Simulation summary

When WTiO4 [Cmmm] (1:1 superlattice) is calculated with PBE+D3(BJ)-ATM, the mean density of states in a window of roughly ±0.4 eV centred on EF is 0.553 states/eV per atom.

When InTi2N MAX phase is calculated with DFT-LDA, the mean density of states in a window of roughly ±0.4 eV centred on EF is 0.530 states/eV per atom.

When Mo2Ta [Fmmm] is calculated with LAK, the mean density of states in a window of roughly ±0.4 eV centred on EF is 0.523 states/eV per atom.

We ran rev-vdW-DF2 on ZrTiTa2Si3Ge [Pm] (1 + 1 superlattice) and found that its mean density of states in a window of roughly ±0.4 eV centred on EF is 0.551 states/eV per atom.

When FeNiSeTe [P-6m2] (2 + 2 superlattice) is calculated with DFT (PBE), the mean density of states in a window of roughly ±0.4 eV centred on EF is 1.002 states/eV per atom, the spin polarization around the Fermi energy is -35.00 % and the highest spin magnetic moment among all atomic sites is 2.335 μB.

When ZrHfS2Te2 [Pm] is calculated with r2SCAN meta-GGA, the mean density of states in a window of roughly ±0.4 eV centred on EF is 0.130 states/eV per atom.

When TiHfSiGe [Pmmm] (1:1 superlattice) is calculated with optB86b-vdW, the mean density of states in a window of roughly ±0.4 eV centred on EF is 0.565 states/eV per atom.

We ran DFT (PBE) on bcc Fe [Im-3m] and found that its mean density of states in a window of roughly ±0.4 eV centred on EF is 0.935 states/eV per atom, its spin polarization around the Fermi energy is 32.21 %, its highest spin magnetic moment among all atomic sites is 2.166 μB, its ħω_p (directional average) is 6.723 eV and its direction-averaged ρλ is 5.398 10⁻¹⁶ Ω m². As measured, Fe (Im-3m) has an ordered moment of 2.18 μB (for Fe, net of 3d and 4s parts, neutron diffraction) and a plasma energy of 3.94 eV (from infrared Drude fit, optical).

When Zn2AgAuMg2 [P-6m2] is calculated with DFT (PBEsol), the mean density of states in a window of roughly ±0.4 eV centred on EF is 0.279 states/eV per atom.

We ran vdW-DF2 on InScY [P3m1] (2:2 superlattice) (remark: doubtful) and found that its mean density of states in a window of roughly ±0.4 eV centred on EF is 1.165 states/eV per atom.

We ran revPBE on Sn [P6/mmm] and found that its mean density of states in a window of roughly ±0.4 eV centred on EF is 0.528 states/eV per atom.

When Mg4ZnCdAs4 [P-4m2] (2 + 2 superlattice) is calculated with DFT (PBE) (remark: doubtful: the k-mesh, or the interpolation on it, may be too coarse), the mean density of states in a window of roughly ±0.4 eV centred on EF is 0.157 states/eV per atom.

When Ti4AlGaC2 [P-3m1] (2 + 2 superlattice) is calculated with DFT (PBE), the mean density of states in a window of roughly ±0.4 eV centred on EF is 0.385 states/eV per atom.

When RuBiO3 [R3c] is calculated with DFT (PBE) (remark: doubtful: the average over energy may be far from the value at the Fermi level itself, and can even change the other way), the mean density of states in a window of roughly ±0.4 eV centred on EF is 0.578 states/eV per atom.

We ran RPBE on Ti4GaSn [P-6m2] (1 + 1 superlattice) and found that its mean density of states in a window of roughly ±0.4 eV centred on EF is 0.910 states/eV per atom.

When Ga2Al2N2PAs [Pm] (1:1 superlattice) is calculated with PW91, the mean density of states in a window of roughly ±0.4 eV centred on EF is 0.104 states/eV per atom.

We ran DFT-LDA on MoWRe6 [P-6m2] (1 + 1 superlattice) and found that its mean density of states in a window of roughly ±0.4 eV centred on EF is 0.987 states/eV per atom.

When Ni2CoFeMn [Pm] (1:1 superlattice) is calculated with DFT (PBE), the mean density of states in a window of roughly ±0.4 eV centred on EF is 1.231 states/eV per atom, the spin polarization around the Fermi energy is -29.75 % and the highest spin magnetic moment among all atomic sites is 3.126 μB.

We ran DFT (PBEsol) on WSiGe [P4/mmm] (1 + 1 superlattice) and found that its mean density of states in a window of roughly ±0.4 eV centred on EF is 0.198 states/eV per atom, its G_VRH is 171.8 GPa, its Young's modulus E in the Hill approximation is 407.8 GPa, its ν_VRH is 0.187, its vL (polycrystal) is 6.332 km/s and its transverse sound velocity vt of the polycrystalline aggregate is 3.929 km/s.

We ran DFT (PBE) on Nb2VTaN4 [Pmm2] (1:1 superlattice) and found that its mean density of states in a window of roughly ±0.4 eV centred on EF is 0.137 states/eV per atom.

We ran DFT-LDA on MoReS2Te2 [Cm] and found that its mean density of states in a window of roughly ±0.4 eV centred on EF is 0.409 states/eV per atom.

When Al4N2PAs [Pm] is calculated with revPBE+D3(BJ), the mean density of states in a window of roughly ±0.4 eV centred on EF is 0.081 states/eV per atom.

When WNbSe2S2 [P3m1] (2:2 superlattice) is calculated with r2SCAN meta-GGA (remark: doubtful), the mean density of states in a window of roughly ±0.4 eV centred on EF is 0.368 states/eV per atom.

When TiNbCN [P3m1] is calculated with r2SCAN+rVV10, the mean density of states in a window of roughly ±0.4 eV centred on EF is 0.266 states/eV per atom.